First-principles data

Within HSE12, rhombohedral Na$_{4}$SnP$_{2}$ (R$\bar{3}$m) is found to have a computed band gap of 0.00 eV.
Within WC, tetragonal WRu$_{2}$Ni (P4/mmm) is found to have a computed band gap of 0.00 eV.
rhombohedral Hf$_{2}$TaSe$_{6}$ (R$\bar{3}$) was studied in HSE06+D3(BJ), where its computed band gap equals 0.00 eV.
When Al2Se3 (α) is measured, the band gap is 3.1 eV. Al2Se3 (I41md) was studied in DD-r2SCANH, where its computed band gap equals 4.19 eV.
Ti3RuCoCu (I4/mmm) (I4/mmm order with 80% unlike pairs) was studied in r²SCAN, where its computed band gap equals 0.00 eV.
In the lab, unstrained InSb (cubic, F-43m) shows a band gap of 0.18 eV (300 K). orthorhombic indium(III) antimonide (Cmcm) (+1% biaxial strain in the (010) plane, other dimensions held) was studied in HSE06, where its computed band gap equals 0.00 eV.
orthorhombic BeHg$_{4}$Se$_{3}$Te$_{2}$ (Imm2) was studied in LAK, where its computed band gap equals 0.00 eV.
Within GLLB-SC, monoclinic Mg$_{2}$HgZnS$_{4}$ (Cm) (on the lattice of Cd2HgZnS4) is found to have a computed band gap of 2.44 eV.
Within optB88-vdW, tetragonal SrLaRu$_{2}$Ge$_{2}$ (P4mm) is found to have a computed band gap of 0.00 eV.
Within DD-r2SCANH, K2Ag3Br5 (C2/m) is found to have a computed band gap of 4.22 eV.
Within HSE06, rhombohedral In$_{7}$NAs$_{6}$ (R3m) (+1.6% biaxial strain in the (0001) plane, other dimensions held) is found to have a computed band gap of 0.00 eV.
Within HSEsol, orthorhombic Mn$_{2}$Co$_{3}$NiAu$_{2}$N (Fmm2) is found to have a computed band gap of 0.00 eV.
Within HSE06+D3(BJ), C12H12N2Te2 (P-1) (at 4 GPa) (remark: doubtful: the cell isn't fully relaxed) is found to have a computed band gap of 1.80 eV.
Within r²SCAN, rhombohedral In$_{2}$Ga$_{2}$AsSb$_{3}$ (R$\bar{3}$m) (-2.25% uniaxial strain along [0001], other dimensions held) is found to have a computed band gap of 0.00 eV.
CuAg5As2S8 (C2) was studied in r2SCANh, where its computed band gap equals 1.41 eV.
cubic UNi$_{4}$Al (F$\bar{4}$3m) (+3% biaxial strain in the (001) plane, other dimensions held) was studied in r²SCAN, where its computed band gap equals 0.00 eV.